Crystal	Case	Method	Remark	Result
layer of OH adsorbed on the molybdenum/silicon-terminated (110) face of tetragonal-phase MoSi2	1.25 nm² cell	r2SCAN+rVV10//rev-vdW-DF2	not checked against measurements; at best metastable in rev-vdW-DF2; lies above a mixture of thinner and denser layers in rev-vdW-DF2	average formation energy per adsorbate at a coverage of 12.0 nm⁻², relative to gas-phase H2O and H2 -0.70 eV
OH-terminated α-cristobalite SiO2(101), 4.9 single SiOH/nm²	reaction O-Mo(NMe2)3* + H2O → O-Mo(NMe2)2(OH)* + HNMe2 (co-reactant's ligand exchange; following O-H* + Mo(NMe2)4 → O-Mo(NMe2)3* + HNMe2; the grafted Mo is bonded to one O of the surface), 1.63 nm² cell	transition-state theory on ωB97M-V//r2SCAN+rVV10	r2SCAN+rVV10 missed its lab check on barriers; a lower path may exist; the products lie above the transition state	log10 of the number of barrier crossings per second per free site from the gas at 1 Torr, 200 °C 4.3; log10 of the number of barrier crossings per second per free site from the gas at 1 Torr, 300 °C 3.7; log10 of the number of barrier crossings per second per free site from the gas at 1 Torr, 400 °C 3.3; base-10 logarithm of the rate constant (s⁻¹) at 100 °C, with the adsorbed state as the initial state 9.2; base-10 logarithm of the rate constant (s⁻¹) at 200 °C, with the adsorbed state as the initial state 9.7; base-10 logarithm of the rate constant (s⁻¹) at 300 °C, with the adsorbed state as the initial state 10.1